Simulation summary

When the (10-10) surface of Rh2Ga2Ge (P-3m1) (10.7 Å film) is calculated with r2SCAN+D3(BJ)-ATM, the density of states N(E) averaged over approximately EF ± 0.2 eV is 0.489 states/eV per atom.
When the (100) surface plane of MgCa2Sr2 (I4/mmm, #139) (8.3-Å-thick slab) is calculated with mBEEF, the density of states N(E) averaged over approximately EF ± 0.2 eV is 1.253 states/eV per atom.
When the (001) surface plane of Zn2Au5 (C2/c, #15) (7.3-Å-thick slab) is calculated with vdW-DF2 (remark: doubtful), the density of states N(E) averaged over approximately EF ± 0.2 eV is 0.285 states/eV per atom.
When the (010) surface plane of Nb2TaHf3C6 (C2/m, #12) (4.8-Å-thick slab) is calculated with BEEF-vdW, the density of states N(E) averaged over approximately EF ± 0.2 eV is 0.545 states/eV per atom.
When the (110) surface plane of AlCuPtTi (F-43m, #216) (6.5-Å-thick slab) is calculated with mTASK, the density of states N(E) averaged over approximately EF ± 0.2 eV is 0.524 states/eV per atom.
When Sr5CaZn4 (P4/mmm) is calculated with BEEF-vdW, the density of states N(E) averaged over approximately EF ± 0.2 eV is 0.832 states/eV per atom.
We ran TASK on the (110) surface plane of PtRhMnMg (F-43m, #216) (4.3-Å-thick slab) and found that its density of states N(E) averaged over approximately EF ± 0.2 eV is 0.589 states/eV per atom, its spin polarization around the Fermi energy is 50.98 % and its maximum atom-resolved spin moment is 4.193 Bohr magnetons.
We ran DFT-PBEsol on the (100) surface plane of NiMn3 (I4/mmm, #139) (8.7-Å-thick slab) (remark: doubtful) and found that its density of states N(E) averaged over approximately EF ± 0.2 eV is 1.104 states/eV per atom, its spin polarization around the Fermi energy is -20.33 % and its maximum atom-resolved spin moment is 2.781 Bohr magnetons.
When the (101) surface of Fe8N (I4/mmm) (16.5 Å film) is calculated with DFT-HSE06, the density of states N(E) averaged over approximately EF ± 0.2 eV is 0.349 states/eV per atom, the spin polarization around the Fermi energy is -35.63 % and the maximum atom-resolved spin moment is 3.183 Bohr magnetons.
We ran r2SCAN+rVV10 on the (110) surface of Ru4Ni (Immm) (8.6 Å film) and found that its density of states N(E) averaged over approximately EF ± 0.2 eV is 1.331 states/eV per atom.
We ran DFT-r2SCAN on Cu8As (I4/mmm, #139) and found that its density of states N(E) averaged over approximately EF ± 0.2 eV is 0.308 states/eV per atom.
When the (001) surface plane of Zn2AuLa (Cmcm, #63) (10.1-Å-thick slab) is calculated with DFT-r2SCAN, the density of states N(E) averaged over approximately EF ± 0.2 eV is 0.711 states/eV per atom.
When the (11-20) surface of Zr3Ta2AlC2 (P3m1) (6.3 Å film) is calculated with MGGAC, the density of states N(E) averaged over approximately EF ± 0.2 eV is 0.634 states/eV per atom.
We ran BEEF-vdW on a (100) slab of Ni4Pd4Rh (around 8 Å in thickness, indices relative to the ordered structure's axes, outermost Ni exchanged for Au) and found that its density of states N(E) averaged over approximately EF ± 0.2 eV is 1.162 states/eV per atom, its spin polarization around the Fermi energy is -60.43 % and its maximum atom-resolved spin moment is 0.973 Bohr magnetons.
We ran DFT-PBEsol on a (001) film of AuIn (about 13 Å thick, with Sn for the outermost In) (remark: doubtful) and found that its density of states N(E) averaged over approximately EF ± 0.2 eV is 0.414 states/eV per atom.
When the (110) surface plane of Mo8W2Nb (C2/m, #12) (8.3-Å-thick slab) is calculated with WC, the density of states N(E) averaged over approximately EF ± 0.2 eV is 0.929 states/eV per atom.
When a (001) slab of Ni2Nb (around 11 Å in thickness, indices relative to the ordered structure's axes, outermost Nb exchanged for Ti) is calculated with DFT-HSE06, the density of states N(E) averaged over approximately EF ± 0.2 eV is 0.442 states/eV per atom.
We ran r2SCAN+SOC on the (001) surface plane of Zn3Zr2 (Cmcm, #63) (6.3-Å-thick slab) and found that its density of states N(E) averaged over approximately EF ± 0.2 eV is 0.975 states/eV per atom.
We ran r2SCAN+D3(BJ)-ATM on the (010) surface plane of Al4Cu3Ag2Ti (Cm, #8) (6.2-Å-thick slab) and found that its density of states N(E) averaged over approximately EF ± 0.2 eV is 0.442 states/eV per atom.
We ran DFT-r2SCAN on the (11-20) surface plane of Ta4C2SbAs (P-6m2, #187) (5.0-Å-thick slab) and found that its density of states N(E) averaged over approximately EF ± 0.2 eV is 0.526 states/eV per atom.
When the (100) surface plane of Cu4Pt3 (C2/m, #12) (15.6-Å-thick slab) is calculated with DFT-PBEsol, the density of states N(E) averaged over approximately EF ± 0.2 eV is 0.664 states/eV per atom.
When the (11-20) surface plane of Ni2SrGe (R-3m, #166) (6.1-Å-thick slab) is calculated with HISS, the density of states N(E) averaged over approximately EF ± 0.2 eV is 0.452 states/eV per atom.
We ran DFT-HSE06 on CuMg2Ca2 (R-3m, #166) and found that its density of states N(E) averaged over approximately EF ± 0.2 eV is 0.415 states/eV per atom.
When NiRuLaAs2 (P4/nmm, #129) is calculated with DFT-r2SCAN, the density of states N(E) averaged over approximately EF ± 0.2 eV is 0.573 states/eV per atom.